First-principles data

Crystal  Space group  System  Theory  Remark  Result
OH-terminated amorphous SiO2 (4.1 OH nm⁻²)  -  Hf atom (bonded to 4 Cl, and to 2 O of the surface) of intact adsorbed HfCl4, adsorbate coverage of 0.69 per nm²  r2SCAN on r2SCAN+rVV10 geometries  one small patch, and a learned potential made the glass; the surface is metastable, as it has a lower form  Bader charge of Hf (ground state) 2.44 e; Bader charge of Hf (with the core hole, counting its charge) 2.46 e; adsorbate's gain of Bader electrons with the core hole (which overstates the charge transfer) 0.17
amorphous form of InGaZnO4  -  Ga atom (bonded to 4 O; to 5 O without the defect; 2.02 Å from the defect) at an O vacancy holding one H (charge +1; as H on metal; the missing O was bonded to 1 In, 1 Ga and 2 Zn; nearest metals Ga at 2.0 Å, Zn at 2.2 Å, Zn at 2.4 Å, In at 3.0 Å and Ga at 3.1 Å)  HSE06 on r2SCAN geometries  such values missed their lab check; a learned potential made the glass  quadrupole coupling C_Q of ⁷¹Ga 33.6 MHz
wurtzite polymorph of AlN  -  (0001) film strained biaxially by +3%, no domain walls  r2SCAN+rVV10  not checked against measurements  piezoelectric constant d33,f of a clamped film (along its normal) 7.27 pm/V
cubic ruthenium aluminide  No. 221  sulfur interstitial migration  r2SCAN  not checked against measurements  migration barrier for diffusion in three dimensions (without zero-point energy) 1.13 eV; migration barrier for diffusion in three dimensions (with zero-point energy) 1.11 eV